Simulation summary

Formula; Symmetry; Case; Functional; Calculated band gap [eV]
Ru₃HgC; Pm3̄m; uniaxial [110] strain of -3%, laterally clamped; DFT (r2SCAN); 0.0